First-principles data

r²SCAN on r²SCAN+rVV10 geometries predicts that the adsorbed product of the step WF6 → WF5* + F* on bare Pt(111) (coverage 0.94 per nm²) (remark: the program warned about the relaxation's electronic state; the product may have lower forms) has a work function (WF) of the surface with the adsorbed species of 6.75 eV.

r²SCAN on r²SCAN+rVV10 geometries predicts that the adsorbed product of the step RuCp2 → Ru(C5H5)* + C5H5* on clean (111) surface of aluminum (0.91 nm⁻² coverage) (remark: the product may have lower forms) has a work function (WF) of the surface with the adsorbed species of 3.73 eV.

r²SCAN on r²SCAN+rVV10 geometries gives intact adsorbed SiMe2(NMe2)2 on Ru(0001), with a full layer of H in fcc hollows (coverage 0.99 per nm²) (remark: at best metastable, as a reacted form is lower) a work function (WF) of the surface with the adsorbed species of 4.18 eV.

r²SCAN on r²SCAN+rVV10 geometries predicts that intact adsorbed CpH on bare Rh(111) (coverage 1.01 per nm²) has a work function (WF) of the surface with the adsorbed species of 4.34 eV.

r²SCAN on r²SCAN+rVV10 geometries predicts that intact adsorbed NH3 on clean (100) surface of copper (0.99 nm⁻² coverage) has a work function (WF) of the surface with the adsorbed species of 3.73 eV.

r²SCAN on r²SCAN+rVV10 geometries predicts that intact adsorbed tBuOH on bare CoSi2(111), ending in a Si-Co-Si trilayer (coverage 0.91 per nm²) has a work function (WF) of the surface with the adsorbed species of 3.92 eV.

r²SCAN on r²SCAN+rVV10 geometries predicts that the adsorbed product of the step Hf(NMe2)3* → Hf(NMe2)2* + NMe2* (earlier: Hf(NMe2)4 dissociates at its bond to NMe2) on clean TiN(100) (0.86 nm⁻² coverage) (remark: the program warned about the relaxation's electronic state; the product may have lower forms) has a work function (WF) of the surface with the adsorbed species of 2.78 eV.

r²SCAN on r²SCAN+rVV10 geometries predicts that intact adsorbed Zr(NEtMe)4 on bare Ir(111) (coverage 0.63 per nm²) has a work function (WF) of the surface with the adsorbed species of 4.07 eV.